First-principles data

crystal & space group & case & method & result \\
\hline
wurtzite gallium nitride & P6_3mc, #186 & Cd_{Ga}-Mg_{Ga} complex, charge 0, spin 1, about Cs symmetry, nucleus: Ga with 4 N at 1.93 to 1.96 Å, 5.2 Å from the atom with the most spin & r2SCAN on HSE06 geometries & quadrupole coupling eQVzz/h of ⁶⁹Ga 7.48 MHz; net spin on the atom (in its Voronoi cell) -0.002 electrons \\
monoclinic gallium oxide & - & Al_{Ga}-Mg_{Ga} complex, charge +1, spin 1, on the Ga site with 6 O at a mean 2.00 Å and the Ga site with 6 O at a mean 2.00 Å, about C1 symmetry, nucleus: Ga with 4 O at 1.80 to 1.93 Å, 3.63 Å from the atom with the most spin & HSE & quadrupole coupling eQVzz/h of ⁶⁹Ga 34.1 MHz; field-gradient asymmetry η 0.31; net spin on the atom (in its Voronoi cell) -0.006 electrons; net s spin on the atom (in its PAW sphere) -0.004 electrons; net p spin on the atom (in its PAW sphere) -0.009 electrons; net d spin on the atom (in its PAW sphere) 0.005 electrons \\